{"formula": "amorphous In-Ga-Zn oxide (In:Ga:Zn = 1:3:6)", "case": "O atom (bonded to 2 Ga and 1 Zn; 3.66 Å from the defect) at an O vacancy (charge 0; the missing O was bonded to 1 Ga and 3 Zn; nearest metals Ga at 1.4 Å, Zn at 1.7 Å, Zn at 1.8 Å, Zn at 2.5 Å and Zn at 3.5 Å)", "xc": "DFT-r2SCAN", "remark": "such values missed their lab check; a learned potential made the glass", "NQCC C_Q for ¹⁷O [MHz]": 5.89, "η (EFG)": 0.26}